Simulation summary

Formula	Symmetry	Case	Functional	Remark	Result
substitutional F on the O site in amorphous In-Ga-O (In:Ga = 1:1)	-	on a threefold-coordinated O site with In neighbors at 2.05, 2.06 and 2.09 Å in the pristine host	HISS	a learned potential made the glass; not checked against measurements; one site in one model; the ion has left its site, so it's more like an interstitial near a neutral vacancy	transition level below conduction band (+1/-1) -0.32 eV
chlorine-passivated (2×1) reconstruction of the germanium (001) surface, outside the reaction site	-	reaction SiH3CH3(g) → SiH2CH3* + H* (dissociative adsorption) at the two atoms of one dimer (bare Ge and bare Ge), surface supercell of 2.56 nm²	HSE06-D3(BJ)//r2SCAN+rVV10	r2SCAN+rVV10 missed its lab check on barriers	activation barrier (from the adsorbed state) 0.82 eV; transition-state energy (relative to the separated reactants) -0.23 eV; reverse barrier 1.70 eV
amorphous InGaZnO4 of low density (4.75 g/cm³)	-	Zn atom (bonded to 4 O; 3.09 Å from the defect) at interstitial H (charge -1; as H on metal; nearest metals In at 1.8 Å, Ga at 3.0 Å, Ga at 3.0 Å, In at 3.0 Å and Zn at 3.1 Å)	r²SCAN	such values missed their lab check; a learned potential made the glass; usually not the lowest form at this charge	quadrupole coupling C_Q of ⁶⁷Zn 40.5 MHz; field-gradient asymmetry η 0.56
the gas-phase dissociation PS⁻ → P + S⁻	-	-	ωB97M-V//ωB97X-D3(BJ)	not checked against measurements	dissociation energy at 0 K 3.96 eV
bare Ru(0001)	-	Cl atom (in ClSi; bonded to Si) of reacted SiH3Cl (split into ClSi (on Ru) and 3 × H (on Ru)), coverage 0.99 per nm²	r2SCAN ΔSCF on r2SCAN+rVV10 geometries	not checked against measurements; other products may be lower	core-level Cl 2p3/2 binding-energy shift (relative to Cl bonded to Si in gaseous SiH3Cl, after adding the adsorbate-free surface's work function) -2.07 eV; initial-state part of the Cl 2p3/2 shift (relative to Cl bonded to Si in gaseous SiH3Cl, after adding the adsorbate-free surface's work function) 0.58 eV; final-state (screening) part of the Cl 2p3/2 shift (relative to Cl bonded to Si in gaseous SiH3Cl, after adding the adsorbate-free surface's work function) -2.65 eV
Cu2O(100) with 5.6 bridging OH per nm² (a model of copper's native oxide)	-	reaction Ru(tmm)(CO)3 → Ru(tmm)(CO)2* + CO (Ru(tmm)(CO)3 = tricarbonyl(trimethylenemethane)ruthenium) at a full inhibitor layer of 3-hexyne (bound by hexyne + H* → C6H11*; 2.8 per nm²), less one molecule per cell,, 1.43 nm² cell, gas at 10 Pa	transition-state theory on rev-vdW-DF2//r2SCAN+rVV10	not checked against measurements; with estimated vibrations	log10 of the net rate per site in s⁻¹, ignoring competing reactions (150 °C) -18.4; log10 of the net rate per site in s⁻¹, ignoring competing reactions (250 °C) -15.2; log10 of the net rate per site in s⁻¹, ignoring competing reactions (350 °C) -13.1
a-InGaZnO (In:Ga:Zn = 1:1:2)	-	In atom (neighbours O at 2.05, 2.14, 2.19, 2.22, 2.25 and 2.36 Å; nearest metal Zn at 3.01 Å; 2.95 Å from the defect) at interstitial H (charge +1; as a hydroxyl; nearest metals Zn at 2.4 Å, Zn at 2.6 Å, Zn at 2.9 Å, In at 2.9 Å and In at 3.4 Å)	LAK on r2SCAN geometries	such values missed their lab check, which had only other elements; a learned potential made the glass	quadrupole coupling C_Q of ¹¹⁵In -221 MHz; field-gradient asymmetry η 0.58
CO on Si(100)-(2×1) with each dimer atom capped by a single F	-	coverage 0.85 per nm², reacted: its C on 2 Si, inserted into a surface bond, and in the surface 1 Si-Si bond opened	r2SCAN+rVV10	not checked against measurements; other products may be lower	reactive adsorption energy from the gas (negative if exothermic) -0.45 eV
hydroxylated monoclinic HfO2(-111), with 2.3 terminal OH and 2.3 bridging OH per nm²	-	recoil ejection of OH from the surface, OH launched as a whole along the outward normal, its O having 1 bond to surface Hf and lying 0.57 Å below the outermost atom, 1.31 nm² surface cell, T = 0 K	r²SCAN	-	length of its O-Hf bond to the surface (before the kick) 2.03 Å; O-H bond length within the group (before the kick) 0.96 Å; total Bader charge of the group (before the kick) -0.67 e; Bader charge of the kicked O (before the kick) -1.29 e; mean Bader charge of the Hf bonded to it (before the kick) 2.63 e
orthorhombic YSi	Cmcm, orthorhombic	carbon interstitial	LAK + defect scattering theory	not checked against measurements	residual resistivity in the dilute limit (averaged over directions) 46.7 μΩ cm per at.%
gas-phase reaction CH3CH(CH3)NCHCHNH → CH3CHNCHCHNH + CH3	-	-	CCSD(T)//PBE0-D3(BJ)	-	reaction enthalpy at 298 K 303.0 kJ/mol
LaF$_{3}$(0001) facet	-	top La atom (originally bonded to 9 F) carrying 1 NH3, cell area 1.33 nm²	r2SCAN+rVV10	-	Bader charge of the La atom 2.38 e; total Bader charge of the ligands 0.07 e; outward displacement of the La atom 0.06 Å; length of the La atom's shortest bond to the surface 2.41 Å; number of the La atom's remaining bonds to the surface 9
wurtzite GaN co-doped with Li (8.33% of cation sites) and P (8.33% of cation sites)	-	zero external stress, random alloy modelled by one Ga$_{40}$Li$_{4}$P$_{4}$N$_{48}$ SQS	HSE	not checked against measurements; functionals disagree widely	electromechanical coupling kt² 0.3 %
amorphous In-Zn oxide (In:Zn = 1:2)	-	metal with a share of the trapped electrons at interstitial H (charge -1; with two electrons trapped on metals)	HSE06 on r2SCAN geometries	such values missed their lab check; a learned potential made the glass; most sites may ionize in a larger cell; most sites are probably less stable than at charge +1	size of the quadrupole coupling C_Q of ⁶⁷Zn (mean over 4 sites where that is Zn) 18.5 MHz; size of the quadrupole coupling C_Q of ⁶⁷Zn (lowest of 4 sites where that is Zn) 15.6 MHz; size of the quadrupole coupling C_Q of ⁶⁷Zn (highest of 4 sites where that is Zn) 23.4 MHz; scatter (1σ) of the size of the quadrupole coupling C_Q of ⁶⁷Zn (over 4 sites where that is Zn) 3.5 MHz
gas-phase reaction SeH(OEt) → Se + EtOH	-	-	transition-state theory on ωB97M(2)//PBE0-D3(BJ)	not checked against measurements; the products need a change of spin	log10 of the high-pressure rate constant in s⁻¹ (200 °C) -5.6; log10 of the high-pressure rate constant in s⁻¹ (300 °C) -2.3; log10 of the high-pressure rate constant in s⁻¹ (400 °C) 0.0
amorphous indium-zinc oxide (1:1 In:Zn)	-	O atom (bonded to 3 In and 1 Zn; 2.82 Å from the defect) at an O vacancy (charge +2; the missing O was bonded to 2 In and 1 Zn; nearest metals In at 2.1 Å, Zn at 2.2 Å, In at 2.3 Å, Zn at 2.9 Å and In at 2.9 Å)	r²SCAN	such values missed their lab check; a learned potential made the glass	quadrupole coupling C_Q of ¹⁷O -2.28 MHz; field-gradient asymmetry η 0.58
gas-phase reaction BeF2 → BeF + F	-	-	a collision-limit estimate on ωB97M-V//PBE0-D3(BJ)	not checked against measurements	log10 of an upper bound on the high-pressure rate constant in s⁻¹ (200 °C) -59.7; log10 of an upper bound on the high-pressure rate constant in s⁻¹ (300 °C) -46.3; log10 of an upper bound on the high-pressure rate constant in s⁻¹ (400 °C) -36.9
tetragonal (P42/nmc) ZrO2 with Y on 3.12% of the cation sites and V on 3.12% of the cation sites	-	stress-free, one quasi-random Zr30YVO64 cell	r2SCAN+rVV10	this method missed its lab check	mean static permittivity (at fixed strain) 41.0; lowest principal static permittivity (at fixed strain) 20.5; middle principal static permittivity (at fixed strain) 50.2; highest principal static permittivity (at fixed strain) 52.4
the reaction Mo(PhMe)* → Mo* + PhMe* on Mo(110)	-	-	RPBE//rev-vdW-DF2	this method puts whole depositions too far uphill	reaction energy (each species adsorbed separately) -0.22 eV
cubic Al$_{3}$Sc	Pm$\bar{3}$m, cubic	lithium on the scandium site	optB86b-vdW on r2SCAN geometries	not checked against measurements	solution energy (against bulk Li and bulk Sc) 1.59 eV
a-SiO$_{2}$ slab with 4.1 surface OH per nm²	-	reaction OH* + phenol → OPh* + H2O, supercell area 1.45 nm², p$_{gas}$ = 10 Pa	transition-state theory on ωB97M-V//r2SCAN+rVV10	r2SCAN+rVV10 missed its lab check on sticking probabilities; one patch of a glass that a learned potential made; the slab has a lower form	log10 of the reverse rate constant in s⁻¹ (250 °C) 1.8; log10 of the reaction probability per collision (250 °C) -8.9
α-Al$_{2}$O$_{3}$	R$\bar{3}$c, rhombohedral	rhodium interstitial, spin-polarized, total moment 1 μB at charge state +2 and 2 μB at charge state +1	HSE	the carrier changes its orbital on the way; such barriers missed their lab check, and real ones can be far lower	Marcus capture barrier (electron capture at charge +2) 1.00 eV; Marcus capture barrier (hole capture at charge +1) 0.83 eV
a-InGaZnO (In:Ga:Zn = 2:1:2)	-	O atom (bonded to 1 In and 3 Zn; 3.73 Å from the defect) at interstitial H (charge -1; as a hydroxyl; nearest metals Zn at 2.3 Å, Zn at 2.4 Å, In at 2.5 Å, In at 2.7 Å and In at 3.3 Å)	HSE06 on r2SCAN geometries	such values missed their lab check; a learned potential made the glass; metals trap two of the electrons, and in HSE06 such forms are almost never as stable as charge +1; includes a lasting rearrangement of the glass	quadrupole coupling C_Q of ¹⁷O 1.31 MHz
monoclinic ZrO$_{2}$($\bar{1}$11), hydroxylated (4.5 bridging OH per nm²)	-	tricarbonyl(trimethylenemethane)ruthenium adsorbed on a full inhibitor layer of acetylacetone (enol) (bound by Hacac + OH* → C5H7O2* + H2O; 3.0 per nm²), less one molecule per cell,, supercell area of 1.33 nm²	transition-state theory on r2SCAN+rVV10	not checked against measurements; the reference layer relaxed to a lower form; with estimated vibrations	Arrhenius activation energy of molecular desorption (250 °C) 0.49 eV; log10 of the prefactor of molecular desorption in s⁻¹ (250 °C) 17.6; log10 of the rate constant of molecular desorption in s⁻¹ (150 °C) 11.7; log10 of the rate constant of molecular desorption in s⁻¹ (250 °C) 12.8
tetragonal (P42/nmc) Hf0.5Zr0.5O2 with Y on 3.12% of the cation sites and H on 1.56% of the anion sites	-	stress-free, one quasi-random Zr16Hf15YO63H cell	r2SCAN+rVV10	not checked against measurements	mean optical permittivity 4.93
atomic F adsorbed on Si0.5Ge0.5(100), with OH on each dimer's Si and H on its Ge, on alternate sides of the row	-	at an adsorbate coverage of 0.82 per square nanometre	RPBE-D3//r2SCAN+rVV10	not checked against measurements; one random arrangement of the alloy; a bond of the surface opens	adsorption energy (negative if bound) -4.08 eV; adsorption energy (against half a free F2 molecule) -3.10 eV
wurtzite ZnO with Mg on 25% of the cation sites, with the dopants filling adjacent basal planes in turn	-	stress-free, Zn36Mg12O48 cell, single domain	HSE	not checked against measurements	piezoelectric constant e33 1.29 C/m²; piezoelectric constant e31 -0.56 C/m²; piezoelectric constant e15 -0.43 C/m²; piezoelectric constant e31,f of a clamped film -1.20 C/m²
Σ11 (332)[1-10] symmetric tilt grain boundary in CsCl-type NiAl	-	-	RPBE	not checked against measurements	work of separation 2.70 J/m²
a-InGaZnO (In:Ga:Zn = 1:1:4)	-	O vacancy (charge +1; the missing O was bonded to 4 Zn; nearest metals Zn at 1.8 Å, Zn at 1.9 Å, Zn at 2.0 Å, Zn at 2.3 Å and Ga at 3.5 Å)	r²SCAN	not checked against measurements; a learned potential made the glass; this form is never the stable one in HSE06	standard deviation of the whole ESR pattern from In, Ga and H hyperfine splittings 3.4 mT; standard deviation of the whole ESR pattern from In, Ga and H hyperfine splittings (without the nucleus that adds most) 1.5 mT; participation ratio of the spin (as a share of a cell of about 160 atoms) 0.086
2H-WS$_{2}$ (P63/mmc) with a substitutional As_S density of 5.7×10²⁰ cm⁻³ (1.56% of the S sublattice)	-	layered bulk crystal, periodic neutral dopants, pristine r2SCAN+rVV10 cell, no SOC	HSE06 on r2SCAN+rVV10 geometries	not checked against measurements	Fermi level below the valence band edge (undoped host with as many holes in rigid bands) 0.382 eV; density of states at the Fermi level (undoped host with as many holes in rigid bands) 2.5e+21 per eV per cm³
single copper atom on the (111) face of rhodium	-	-	transition-state theory on r2SCAN+rVV10 with PBEsol's prefactor	this method missed its lab check on barriers; the slab's magnetism may be an artefact; only a scale, as the barrier is under 3 kT	rate per path of hopping in the easiest direction (250 °C) 1.4e+11 s⁻¹; rate per path of hopping in the easiest direction (400 °C) 2.5e+11 s⁻¹
H-covered GaN(000-1)	-	reaction Al(CH3)3(g) + H* → Al(CH3)2* + CH4(g) (exchange with a surface group; the molecule's C atom bonds to the surface group's H atom, and the rest of the molecule stays on the surface) at a surface N atom, H on three top atoms in four, 1.05 nm² cell	r2SCAN+rVV10	-	C-H distance at the transition state (a bond that the reaction forms) 1.28 Å; Al-C distance at the transition state (a bond that the reaction breaks) 2.29 Å; N-H distance at the transition state (a bond that the reaction breaks) 1.52 Å; lower bound on the transition state's imaginary frequency 943 cm-1